First-principles data

At the r2SCAN+rVV10 level, a surface Cu atom (bonded to H and 9 Cu; level with the adsorbate-free surface's top heavy atom; one of 2 alike) beside the adsorbed product of the step N2H4 → NHNH2* + H* (N2H4 dissociates at a bond to H) on bare (111)-oriented copper surface (adsorbed at an areal density of 1.14/nm²) (remark: the product may have lower forms) shows a d_Cu-H of 1.70 Å, a d_min(Cu–Cu) of 2.48 Å and a longest Cu-Cu bond distance of 2.59 Å.